Rb2KAs in P63/mmc, neutral H interstitial, 32-atom cell | r2SCAN | largest shift of a host atom: 0.275 Å
RuIr in P-6m2 | PBEsol | density of states within about 0.4 eV of the Fermi level: 0.899 states/eV per atom
Zn3S2Se in Cmc21, (110) surface, 11.3 Å film | r2SCAN+SOC | ionization potential: 6.22 eV
niobium diphosphide (NbP2) in C2/m, (010) facet, 4.9 Å slab | PBEsol | surface energy: 2.08 J/m²